{"formula": "(0001) face of alpha-quartz SiO2 bearing 9.7 fluorine atoms per square nanometer", "case": "etch step (*O)SiF3 + CF4(g) → *OCF3 + SiF4(g) (CF4 breaking the last Si-O back bond; once the site has reacted with 1 HF), 1.44 nm² supercell", "xc": "r2SCAN+rVV10", "vibrational zero-point correction to ΔE‡ with respect to the pre-reaction adsorption complex [eV]": 0.01, "vibrational zero-point correction to the saddle-point energy relative to the infinitely separated reactants [eV]": 0.02, "ZPE correction to E_ads (before reaction) [eV]": 0.01, "ZPE correction to the reaction energy (separated reactants → separated products) [eV]": -0.01}
{"formula": "LiF surface with (100) orientation", "case": "reaction Li* + F* + en(g) → Li vacancy + LiF(en)(g) (en = ethylenediamine) at a top Li atom (originally bonded to 5 F), surface unit cell of 1.18 nm²", "xc": "ωB97M-V//r2SCAN+rVV10", "remark": "not checked against measurements", "overall ΔE per removed atom [eV]": 2.71}